When W2CrSe4Te2 (No. 156) is calculated with rVV10 (remark: not the ground state; doubtful), the mean electron effective mass is 1.75 m_e.
We ran r2SCAN on MgZnCd5Te7 (No. 8) (pressurized to 4 GPa) and found that its calculated smallest direct gap is 1.707 eV.